When the reaction O-SiH2(OH)* + H2O → O-SiH(OH)2* + H2 (co-reactant's ligand exchange; following O-H* + SiH2(NEt2)2 → O-SiH2(NEt2)* + HNEt2 and then O-SiH2(NEt2)* + H2O → O-SiH2(OH)* + HNEt2; the grafted Si is bonded to one O of the surface) on α-cristobalite SiO2(101) with 4.9 single silanols per nm² (1.63 nm² cell) is calculated with transition-state theory on r2SCAN+rVV10 (remark: this method missed its lab check on barriers; a higher saddle may lie on the way), the log10(kf/s⁻¹) at 300 °C starting from the adsorbed pre-reaction complex is 0.1 and the log10(kf/s⁻¹) at 400 °C starting from the adsorbed pre-reaction complex is 1.7.